First-principles data

Task: estimate the r2SCAN meta-GGA result for CaY2Ag3 (P-3m1).
Answer: ε′(633 nm) -2.8 and ε_2 at 633 nm 4.2

Task: estimate the r2SCAN meta-GGA result for Al4Fe7Ge6 (Im-3m).
Answer: ε′(633 nm) 11 and ε_2 at 633 nm 26

Task: estimate the r2SCAN meta-GGA result for Ir8Rh2Ta (C2/m).
Answer: ε′(633 nm) -21 and ε_2 at 633 nm 37

Task: estimate the r2SCAN meta-GGA result for Fe6GeZn (P-6m2).
Answer: ε′(633 nm) -2.0 and ε_2 at 633 nm 22

Q: What does r2SCAN meta-GGA give for Au5H2Rb7 (Immm)?
A: The ε′(633 nm) is 1.3 and the ε_2 at 633 nm is 0.95.

Q: What does r2SCAN meta-GGA give for AgCuPt (I4mm)?
A: The ε′(633 nm) is -6.8 and the ε_2 at 633 nm is 20.

Task: estimate the r2SCAN meta-GGA result for Nb6BiSb (Pm-3).
Answer: ε′(633 nm) 6.8 and ε_2 at 633 nm 29

Task: estimate the r2SCAN meta-GGA result for Ni3Si7Sr3 (Amm2).
Answer: ε′(633 nm) -0.84 and ε_2 at 633 nm 12

Q: What does r2SCAN meta-GGA give for AuGa2Ni2 (P4/mbm)?
A: The ε′(633 nm) is 1.6 and the ε_2 at 633 nm is 24.

Q: What does r2SCAN meta-GGA give for Al12InMg16 (I-43m)?
A: The ε′(633 nm) is -41 and the ε_2 at 633 nm is 25.

Task: estimate the r2SCAN meta-GGA result for V4Mo2Cr3 (P-3m1).
Answer: ε′(633 nm) 1.6 and ε_2 at 633 nm 35

Task: estimate the r2SCAN meta-GGA result for La3Pd2In3 (C2/m).
Answer: ε′(633 nm) -5.7 and ε_2 at 633 nm 20

Q: What does r2SCAN meta-GGA give for CaPt6CuB2 (P6/mmm)?
A: The ε′(633 nm) is -9.2 and the ε_2 at 633 nm is 19.

Task: estimate the r2SCAN meta-GGA result for CoSi2 (Cmce).
Answer: ε′(633 nm) 4.8 and ε_2 at 633 nm 10

Task: estimate the r2SCAN meta-GGA result for Al3CaRh2 (Cmcm).
Answer: ε′(633 nm) -5.2 and ε_2 at 633 nm 12

Q: What does r2SCAN meta-GGA give for Ti4InAlN2 (P-6m2)?
A: The ε′(633 nm) is 6.4 and the ε_2 at 633 nm is 20.